MgCdZnSe3 (P1) | MACE-MPA-0+D3(BJ) (machine-learned potential) | formation energy -0.8 eV per atom
ordered RhCd0.5Zn1.5 (Cmmm) | GGA-PBEsol | formation energy -0.3 eV per atom
La2ZnAgGe2 (P-6m2) | GGA-PBEsol | resistivity times mean free path, ρλ (in the basal plane) 19.60 10⁻¹⁶ Ω m² | resistivity times mean free path, ρλ (along c) 17.07 10⁻¹⁶ Ω m² | Poisson's ratio (Hill average) 0.285 | longitudinal speed of sound in a polycrystal 4.134 km/s | transverse speed of sound in a polycrystal 2.267 km/s | elastic Debye temperature 265.3 K
MoSSe (Cm) | r2SCAN+D3(BJ) | lowest optical phonon at the zone centre (negative if imaginary) 124.2 cm⁻¹